DFT results

formula; case; functional; remark; ¹⁷O quadrupolar coupling constant C_Q [MHz]
amorphous InGaZnO4 of low density (5.53 g/cm³); O atom (bonded to 3 In and 1 Zn at 1.98 to 2.25 Å), defect-free, quenched sample 5; HSE06 on r2SCAN geometries; "such values missed their lab check; a learned potential made the glass"; 1.64